PBEsol predicts that Sc2PS (space group #59) has a density of states within about 0.4 eV of the Fermi energy of 0.352 states/eV per atom.
r²SCAN predicts that a neutral Rb vacancy (next to 6 O and 3 Pt) in Rb2PdPtO4 (space group Pm) (32-atom cell) (remark: doubtful: the average over energy may be far from the value at the Fermi level itself, and can even change the other way) has a density of states within about 0.4 eV of the Fermi energy of 0.749 states/eV per atom.
r²SCAN gives the AgInTiS3 (010) surface (space group #63) (15.1 Å slab) (remark: doubtful: the k-mesh, or the interpolation on it, may be too coarse) an E_surf of 0.45 J/m².
r²SCAN gives Ge incorporated on the Sb sublattice (site 2 of 2) in GaAl3P2Sb2 (space group #8) (on 1 of 12 sublattice sites) a lattice parameter a of 13.59 angstrom, a b-axis lattice constant of 4.056 angstrom, a c of 7.150 angstrom, a mean dopant–neighbour distance over the 4 closest atoms of 2.460 angstrom and a ΔV_atom/V_atom of -1.025 %.
PBEsol gives the LaRu (11-20) surface (space group #194) (7.3 Å slab) a WF of 3.26 eV.
vdW-DF-cx gives Ti4Ir7Si6 (space group #229) a density of states within about 0.4 eV of the Fermi energy of 0.705 states/eV per atom.
PBEsol gives a neutral missing Si atom (site 3 of 6) in SnGeSi6 (space group #25) (32-site supercell) (remark: doubtful) a M_tot per cell of 0.132 Bohr magnetons and a maximum site-projected spin moment of 0.020 Bohr magnetons.
r²SCAN predicts that a neutral missing Co atom (site 4 of 4) in Ta3NbCo12 (space group #65) (32-site supercell) has a density of states within about 0.4 eV of the Fermi energy of 0.914 states/eV per atom.
PBEsol gives Zn incorporated on the Al sublattice (site 2 of 2) in MnFeAl2 (space group #119) (on 1 of 18 sublattice sites) a ΔE_sub of 0.65 eV.
PBEsol predicts that a neutral missing Zr atom (13-fold site) in Zr6MnSn2 (space group #189) (27-atom cell, chemical potentials of the pure elements) has a defect formation enthalpy ΔH_f of 2.60 eV.
SevenNet-0 (machine-learned potential) gives H incorporated on the F sublattice (site 1 of 2) in Cd4OF6 (space group #137) (on 1 of 24 sublattice sites) a ΔE_sub of 4.17 eV.
LDA gives Se incorporated on the Cu sublattice in Cu2CdSiS4 (space group #31) (on 1 of 8 sublattice sites) (remark: doubtful: the moment doesn't fit the electron count, so bands are partly filled on this k-mesh) a calculated largest energy gap near the Fermi level of 0.921 eV and a calculated occupied-unoccupied gap of 0.000 eV. In experiments on undoped Cu2CdSiS4 (wurtz-stannite, Pmn21), the band gap is 2.45 eV (300 K, indirect).